Simulation summary

Compound & Space group & System & Theory & Remark & Result \\
\hline
trigonal calcium magnesium nitride CaMg$_2$N$_2$ & #164 & under uniaxial strain of -0.75% in the [0001] direction & CHGNet 0.3.0 (machine-learned potential) & - & strain energy 0.253 meV/atom; tension-positive uniaxial stress -0.792 GPa \\
tetragonal AuCu$_2$PS$_4$ & #121 & - & HSE06 & - & mean atomic volume 18.6 Å³ per atom \\
K2PtO2 & Cmc21 & - & SevenNet-0 (machine-learned potential) & without LO-TO splitting & maximum zone-center phonon frequency (no LO-TO splitting) 460 cm-1 \\
orthorhombic manganese iron silicide MnFe$_2$Si$_3$ & #65 & with the lattice vectors of MnFe$_2$Ge$_3$ & HSE03 & - & total magnetic moment per atom 1.39 μ_B/atom \\
trigonal TiZr$_3$S$_5$Se$_3$ & #156 & - & PBEsol & doubtful: it includes the strain energy of another functional's geometry & enthalpy of formation -1.46 eV/atom \\
rhombohedral InGa$_4$As$_2$Sb$_3$ & #160 & under uniaxial strain of +1.5% in the [0001] direction & HISS & - & mean atomic volume 27.3 Å³ per atom \\
tetragonal intermetallic NiAl$_5$ & #140 & - & HSE06 & doubtful: it includes the strain energy of another functional's geometry & enthalpy of formation -0.28 eV/atom \\
TiCu5 & F-43m & - & HSE06 & doubtful: it includes the strain energy of another functional's geometry & enthalpy of formation 0.05 eV/atom \\